| formula | system | functional | remark | reacting H-C distance at the transition state [Å] | reacting Hf-O distance at the transition state [Å] | reacting O-H distance at the transition state [Å] | reacting Hf-C distance at the transition state (shortest of 5) [Å] | reacting Hf-C distance at the transition state (longest of 5) [Å] |
|---|---|---|---|---|---|---|---|---|
| a-HfO2 slab with 6.7 surface OH per nm² | reaction O-H* + HfCpCl3 → O-HfCl3* + CpH (HfCpCl3 = trichloro(cyclopentadienyl)hafnium) at a full inhibitor layer of acetylacetone (enol) (bound by Hacac + OH* → C5H7O2* + H2O; 3.3 per nm²), less one molecule per cell,, 1.19 nm² cell | r2SCAN+rVV10 | one patch of a glass that a learned potential made | 1.36 | 2.13 | 1.31 | 2.53 | 3.93 |